DFT results

BaYCuS3 (barium yttrium copper sulfide) (space group P21/m) | HSE06 | computed bandgap: 1.70 eV
Cs2HgCl (cesium mercury chloride) (space group Cmcm) | HSE06 | computed bandgap: 0.00 eV